DFT results

At the HSE06 level, rhombohedral Al2PSb (R3m, rhombohedral) shows a calculated Eg of 1.00 eV.
At the HSE06 level, MgAu2Bi (P4/mmm) shows a calculated Eg of 0.00 eV.